First-principles data

Be2SnGeAs4 (space group I-4) by HSE06+SOC → Seebeck coefficient at zero doping and T = 600 K 6 μV K⁻¹
monoclinic Ga$_2$O$_3$(100)/cubic CsPbBr$_3$(100) heterointerface by r²SCAN+rVV10 with HSE06 band edges (remark: this method missed its lab check) → barrier height for electrons going from CsPbBr$_3$ to Ga$_2$O$_3$ 0.43 eV
Ge3Sb4O12 (space group I-43d), at 600 K by r2SCAN → Wigner coherence term as a percentage of total κ$_L$ 34
Ba1 Sr4 Te5 (space group I4/mmm, no. 139) by HSE06+SOC → undoped Seebeck coefficient at 900 K in the density-of-states scattering model -406 μV K⁻¹
Ag2 Cd1 S1 Si1 Te3 (space group Cm, no. 8) by r²SCAN+rVV10 → Ag root mean square displacement (1D RMSD) at 298 K 0.196 Å, Cd root mean square displacement (1D RMSD) at 298 K 0.159 Å, Si root mean square displacement (1D RMSD) at 298 K 0.112 Å, Te root mean square displacement (1D RMSD) at 298 K 0.139 Å, S root mean square displacement (1D RMSD) at 298 K 0.131 Å
1T-hafnium(IV) sulfide, substitutional fluorine impurity at the sulfur site (F$_{\mathrm{S}}$), in the growth regime where the defect forms most readily by r²SCAN+rVV10 with HSE06 band edges (remark: further charges may be stable) → defect formation energy of the +1 charge state for E$_F$ at the valence band edge -0.64 eV
tungsten(IV) sulfide (space group P$\bar{6}$m2, no. 187), electrons in the conduction band by r²SCAN+SOC (remark: The undoped crystal's own electrons and holes change the coefficient by 10 μV/K or more up to 10¹⁸ per cm³ at 900 K, and the second set's often at heavier doping and lower temperature too. Those values hang on the gap, and on giving electrons and holes the same relaxation time. r2SCAN usually makes a gap too narrow. HSE06 gives these bands a gap of 1.59 eV) → maximum power factor divided by relaxation time at 300 K 22 ×10¹⁰ W/(m K² s), maximum power factor divided by relaxation time at 600 K 63 ×10¹⁰ W/(m K² s), maximum power factor divided by relaxation time at 900 K 97 ×10¹⁰ W/(m K² s)
CoP metallic glass (atomic ratio Co:P = 76:24) by r2SCAN (remark: a learned potential made the glass) → Young's modulus of elasticity 152.225 GPa
Ba2 O6 Os1 Pd1 (space group C2/m, no. 12) by r2SCAN → Os-site V$_{zz}$ -33.3 ×10²¹ V/m², EFG asymmetry parameter η at the Os site 0.02
As4 Cd1 In4 Se1 (space group R3m, no. 160), substitutional lithium impurity at the cadmium site (Li$_{\mathrm{Cd}}$) by HSE06 → (0/-) thermodynamic transition level above the valence band edge 0.04 eV, (0/-) thermodynamic transition level below the conduction band edge 0.39 eV
CaTi2S4 (space group C2/m) by HSE06 → size of the largest magnetic moment inside any titanium atomic sphere 0.77 μ_B
Au1 Ni1 Sn6 (space group R$\bar{3}$, no. 148) by r2SCAN → Au-site V$_{zz}$ 4.72 ×10²¹ V/m², EFG asymmetry parameter η at the Au site 0.00